Al(CH3)2Cl* → Al(CH3)2* + Cl* on W(110) / r2SCAN+rVV10//rev-vdW-DF2 (remark: the same calculation in rev-vdW-DF2 missed its lab check; it probably has a faster way to split) / activation barrier from the adsorbed reactant 0.05 eV / energy of the transition state relative to the gas-phase reactant -2.34 eV
substitutional In at a site 1.4 Å below the Mo(100) surface / rev-vdW-DF2 / height of In above the clean surface's top atoms -0.95 Å / displacement of In from the lattice site 0.48 Å / distance from In to the nearest Mo 2.95 Å / Bader charge of In -0.13 e / largest displacement of a host atom 0.74 Å
non-crystalline In–Ga–Zn oxide with [In]:[Ga]:[Zn] = 2:1:1, O atom (bonded to 1 In, 2 Ga and 1 Zn at 1.88 to 2.28 Å), defect-free, melt-quenched sample 3 / r2SCAN with semicore states (remark: such values missed their lab check; a learned potential made the glass) / quadrupole coupling C_Q of ¹⁷O 2.79 MHz
otherwise H-covered Si(110), reaction SiH2Cl2(g) → SiHCl2* + H* (dissociative adsorption) at two bonded surface atoms (bare Si and bare Si), 1.25 nm² cell / transition-state theory on rev-vdW-DF2//r2SCAN+rVV10 (remark: r2SCAN+rVV10 missed its lab check on barriers) / log10 of the rate of crossing the barrier in s⁻¹ (from the gas at 1 Torr, per free site, 400 °C) 0.7 / log10 of the rate of crossing the barrier in s⁻¹ (from the gas at 1 Torr, per free site, 600 °C) 0.8 / log10 of the rate of crossing the barrier in s⁻¹ (from the gas at 1 Torr, per free site, 800 °C) 0.9 / log10 of the rate of crossing the barrier in s⁻¹ (from the gas at 1 Torr, per free site, 1000 °C) 1.0 / log10 of the rate constant of crossing the barrier in s⁻¹ (from the adsorbed state, 400 °C) 9.1 / log10 of the rate constant of crossing the barrier in s⁻¹ (from the adsorbed state, 600 °C) 9.7
HfCl4 adsorbed on the hydroxylated monoclinic ZrO2 (-111) surface (4.5 bridging OH/nm²), adsorbed as the whole molecule, 0.75 per square nanometre / HSE06-D3//r2SCAN+rVV10 (remark: not checked against measurements; a bond of the surface opens) / adsorption energy (negative if bound) -3.88 eV
O-substituted GaN (P63mc, N-site dopant fraction 6.25%, dopant concentration 2.7×10²¹ cm⁻³), neutral dopants on a regular lattice, r2SCAN cell of the dopant-free crystal, SOC off / HSE06 on r2SCAN geometries (remark: not checked against measurements) / band velocity relative to the undoped band's (corrected for the array's band folding, at the Fermi surface) 1.1 / spectral weight kept by the unfolded band (at the Fermi surface) 78 % / share of the band on O (at the Fermi surface) 9.7 % / share of the band on the replaced atom before doping (at the Fermi surface) 4.1 %
beta-trisilicon tetranitride, sulfur replacing nitrogen (S_N), N site in a shell of 3 Si, mean radius 1.74 Å, charge states -2 and -3 with net moments of 1 μB and 0 μB respectively, the -2 state being metastable / HSE06 hybrid DFT (remark: it has rearranged away from the named sites; one charge is never the lowest (negative U); such energies were too low in their lab check) / vertical emission energy if radiative (electron capture at charge -2) 0.27 eV / vertical photoionization energy (electron release from charge -3) 2.79 eV / vertical emission energy if radiative (hole capture at charge -3) 2.98 eV / vertical photoionization energy (hole release from charge -2) 5.50 eV
CH3CH2CHC* → CH3CHCHC* + H* on Ru(0001) / RPBE//rev-vdW-DF2 / activation barrier from the adsorbed reactant 0.85 eV
clean NiAl(110) slab, O atom (bonded to C; one of 2 alike) of intact adsorbed CoCp(CO)2, adsorbate coverage of 1.08 per nm² / r2SCAN ΔSCF on r2SCAN+rVV10 geometries (remark: not checked against measurements) / core-level O 1s binding-energy shift (relative to O bonded to C in gaseous CoCp(CO)2, after adding the adsorbate-free surface's work function) -2.93 eV / initial-state part of the O 1s shift (relative to O bonded to C in gaseous CoCp(CO)2, after adding the adsorbate-free surface's work function) -0.03 eV / final-state (screening) part of the O 1s shift (relative to O bonded to C in gaseous CoCp(CO)2, after adding the adsorbate-free surface's work function) -2.90 eV
α-quartz silicon(IV) oxide (space group P3221) / RPBE//rev-vdW-DF2 (remark: not checked against measurements) / harmonic enthalpy of formation at 298 K (from solid Si and O2 gas at 1 bar) -2.575 eV/atom
aqueous Ge(OGeH3)(OH)2-OGeH3 + HF reaction (Ge–O cleavage, GeO2 cluster model), 3 extra explicit H2O, [etchant] = 1 M, associative pathway / ωB97M-V/SMD//B3LYP-D4 (remark: this method missed its lab check) / gas-phase electronic part of the Gibbs energy barrier at 25 °C -38.5 kJ/mol / continuum solvation part of the Gibbs energy barrier at 25 °C 13.6 kJ/mol / zero-point part of the Gibbs energy barrier at 25 °C 8.7 kJ/mol / thermal enthalpy part of the Gibbs energy barrier at 25 °C -4.1 kJ/mol / entropic (-TΔS) part of the Gibbs energy barrier at 25 °C 62.6 kJ/mol
free-standing (010) slab of antipolar orthorhombic (Pbca) HfO2 with 6 cation layers, hkl for a 10.0 × 5.2 × 5.0 Å cell, adsorbate-free, in-plane cell optimized, areas quoted as cleaved / r2SCAN+rVV10 (remark: not checked against measurements) / lower principal in-plane strain from the bulk's lattice (positive if tensile) 0.39 % / higher principal in-plane strain from the bulk's lattice (positive if tensile) 1.49 % / energy gained by relaxing the in-plane lattice 10.1 meV per cation
gas-phase reaction SiHMe3 + HF → SiMe3F + H2 / transition-state theory on r2SCAN-D4//PBE0-D3(BJ) (remark: not checked against measurements; the barrier from the reactants' complex may be much higher) / log10 of the rate per molecule in s⁻¹ under 100 Pa of the co-reactant (200 °C) -7.6 / log10 of the rate per molecule in s⁻¹ under 100 Pa of the co-reactant (300 °C) -5.7 / log10 of the rate per molecule in s⁻¹ under 100 Pa of the co-reactant (400 °C) -4.4
gas-phase reaction Mo(NtBu)2(NEtMe)2 → Mo(NtBu)2(NEtMe) + NEtMe / r2SCAN-D4//PBE0-D3(BJ) (remark: not checked against measurements) / bond dissociation enthalpy at 298 K 296.0 kJ/mol
melt-quenched amorphous InGaZnO4 (quench rate 3 K/ps), O atom (of a hydroxyl; neighbours Zn at 1.88 Å (which has 4 O), In at 2.20 Å (6 O); H at 0.997 Å; 1.0 Å from the defect) at an O vacancy holding two H (charge +2; as one H on metal and a hydroxyl; the missing O was bonded to 1 In, 1 Ga and 2 Zn; nearest metals Ga at 1.9 Å, Zn at 2.1 Å, Zn at 2.5 Å, In at 2.6 Å and Ga at 3.5 Å) / HSE06 ΔSCF on r2SCAN geometries (remark: a learned potential made the glass; includes a lasting rearrangement of the glass; without the cell's charged background, about 0.2 eV higher per unit of positive charge) / core-level O 1s binding-energy shift (relative to its element's mean in the defect-free film) 0.63 eV
prereaction complex for gas-phase formation of RuH(NH2)(CO)4 from Ru(CO)4 and NH3 by oxidative addition (OA), spin multiplicity 1 / r2SCAN-D4//ωB97X-D3(BJ) (remark: not checked against measurements) / enthalpy at 298 K relative to the separated reactants -98.1 kJ/mol
Pca2_1 Hf0.5Zr0.5O2 (011) slab in vacuum (8 cation layers), polar axis c, Hf and Zr in alternate planes, at -3% biaxial strain, with 1 × (OH⁻ added on the positive face and H⁺ added on the negative face) per 35 Å² cell / HSE06 on r2SCAN+rVV10 geometries (remark: not checked against measurements; sensitive to the arrangement of H) / vacuum level at the polarization's positive face minus that at its negative face 1.09 eV
an extra Sb atom in hydrogenated amorphous silicon carbonitride (SiCN:H) with 39% H, charge +3, Fermi level at mid-gap, mean over cells' lowest sites / PBEsol on r2SCAN geometries (remark: not checked against measurements; the glass is a bond-switching model; the glass settled further in some cells) / solution energy (against bulk Sb) 6.63 eV / solution energy (against a free Sb atom) 3.53 eV
a-In-Ga-O (cation ratio In:Ga = 1:2), O atom (bonded to 1 In and 2 Ga; 2.62 Å from the defect) at an O vacancy (charge 0; the missing O was bonded to 1 In and 2 Ga; nearest metals Ga at 1.6 Å, Ga at 1.7 Å, In at 2.2 Å, In at 3.3 Å and Ga at 3.5 Å) / r2SCAN meta-GGA (remark: not checked against measurements; a learned potential made the glass; with the core hole its sign may differ) / initial-state O 1s binding-energy shift (relative to its element's mean in the defect-free film) -0.20 eV / initial-state O 1s binding-energy shift (relative to the same atom without the defect) 0.01 eV
elemental magnesium (space group I4/mmm) / LAK (remark: not checked against measurements; the lattice has imaginary phonons at 295 K in one or more functionals) / ballistic conductance per area (across the (001) plane) 0.911 ×10¹⁵ S/m² / ballistic conductance per area (across the (100) plane) 0.912 ×10¹⁵ S/m² / ballistic conductance per area (across the (110) plane) 0.914 ×10¹⁵ S/m² / ballistic conductance per area (across the (101) plane) 0.911 ×10¹⁵ S/m² / ballistic conductance per area (across the (111) plane) 0.913 ×10¹⁵ S/m² / ballistic conductance per area (mean over all planes) 0.910 ×10¹⁵ S/m²
Mn_2 on NH-terminated TiN(111), NH filling every site of the next N layer, unreacted on the surface / r2SCAN+rVV10 (remark: this method missed its lab check; an idealized termination) / energy of the heaped or upright form less the flat-lying form 1.31 eV
Cu (111), bare, reaction [C2H5S]* + Ru(EtCp)2 → EtCp* + [C2H5S]Ru(EtCp) (Ru(EtCp)2 = bis(ethylcyclopentadienyl)ruthenium) at a full inhibitor layer of ethanethiol (bound by EtSH → C2H5S* + ½ H2; 6.1 per nm²), less one molecule per cell,, in-plane cell area 1.48 nm² / optB88-vdW//r2SCAN+rVV10 (remark: not checked against measurements; a lower path may exist; from a constrained structure, not a true saddle) / transition-state energy (relative to the separated reactants) 3.25 eV / activation barrier (from the adsorbed state) 4.26 eV
Ce-doped tetragonal ZrO2 (P42/nmc) with 6.25% of the cation sites substituted, -3% biaxial strain relative to the polar phase's (001) plane, lowest-energy orientation for this phase, one Zr30Ce2O64 SQS cell / GGA-PBEsol (remark: the same calculation in r2SCAN+rVV10 missed its lab check) / energy relative to the polar Pca21 film -23.9 meV per formula unit
one V atom on free-standing monolayer h-BN with a single B vacancy / rev-vdW-DF2 on r2SCAN+rVV10 geometries (remark: not checked against measurements; leaving the opening costs more) / barrier to pass through the sheet from where it lands 1.18 eV